compound & space group & method & result \\
\hline
(010) Ba$_2$LaO$_6$Ta surface & P2$_1$/c & r2SCAN & adsorption energy of whole H2 in r2SCAN -0.13 eV \\
Nb$_4$Re & I4/m & r2SCAN & volume 17.2 Å³ per atom \\